Simulation summary

MS-PBEl gives hexagonal V2W3N5 (P-6m2) (remark: doubtful: it includes the strain energy of another functional's geometry) an enthalpy of formation of -0.4 eV atom⁻¹. hybrid DFT (HSE06) gives orthorhombic Ge2Sn5Si (Cmm2) an enthalpy of formation of 0.2 eV atom⁻¹. SevenNet-l3i5 (machine-learned potential) gives orthorhombic NbCoMo4 (Cmmm) an enthalpy of formation of 0.0 eV atom⁻¹. DFT (r2SCAN) gives SrPd2Sn2 (I4/mmm) an enthalpy of formation of -0.7 eV atom⁻¹. PBEsol+D3(BJ) predicts that BaPb3O4 (I4mm) (remark: doubtful: it includes the strain energy of another functional's geometry) has an enthalpy of formation of -1.5 eV atom⁻¹. DFT-PBEsol predicts that Mg3Rh3Ge (R-3m) has an enthalpy of formation of -0.5 eV atom⁻¹. SevenNet-0 (machine-learned potential) gives rhombohedral BaNi3 (R-3m) an enthalpy of formation of 0.0 eV atom⁻¹. DFT-PBEsol gives SnSi7 (Cmm2) an enthalpy of formation of 0.2 eV atom⁻¹. hybrid DFT (HSE06) gives tetragonal Sr2GaO4 (I4/mmm) an enthalpy of formation of -2.1 eV atom⁻¹. PET-OMAD-S (machine-learned potential) gives rhombohedral In5Ga2N3As4 (R3m) an enthalpy of formation of 0.1 eV atom⁻¹. OFR2 gives full-Heusler HfRh2Al an enthalpy of formation of -1.0 eV atom⁻¹. SevenNet-l3i5 (machine-learned potential) predicts that monoclinic TiNiPt3 (Cm) has an enthalpy of formation of -0.7 eV atom⁻¹. DFT-PBEsol predicts that monoclinic LuScIn4S8 (C2/m) has an enthalpy of formation of -1.0 eV atom⁻¹. DFT-PBEsol predicts that tetragonal In3Ga2Al2P7 (I-4m2) has an enthalpy of formation of -0.4 eV atom⁻¹. r²SCAN+rVV10 predicts that monoclinic MgZn5CdSe7 (Cm) has an enthalpy of formation of -0.9 eV atom⁻¹. rVV10 gives C2HgN2Se2 (P21/c) an enthalpy of formation of 0.3 eV atom⁻¹. hybrid DFT (HSE06) gives tetragonal TiMoSi (P4/nmm) an enthalpy of formation of -0.5 eV atom⁻¹. PET-OMat-S (machine-learned potential) predicts that orthorhombic TaCrMn (Imma) has an enthalpy of formation of -0.2 eV atom⁻¹. MS2 gives monoclinic IrBiP (P2_1/c) (remark: doubtful: it includes the strain energy of another functional's geometry) an enthalpy of formation of -0.3 eV atom⁻¹. DFT (r2SCAN) gives RhPdCuAl (F-43m) an enthalpy of formation of -0.6 eV atom⁻¹. AM05 gives tetragonal TiPtAg (P4/nmm) an enthalpy of formation of -0.5 eV atom⁻¹. BEEF-vdW gives tetragonal LaZrPd2 (P4/mmm) an enthalpy of formation of -0.6 eV atom⁻¹. OFR2 gives trigonal Sn2GeSi (P3m1) (remark: doubtful: it includes the strain energy of another functional's geometry) an enthalpy of formation of 0.1 eV atom⁻¹. PET-OMat-S (machine-learned potential) gives trigonal La2C (P-3m1) an enthalpy of formation of -0.2 eV atom⁻¹.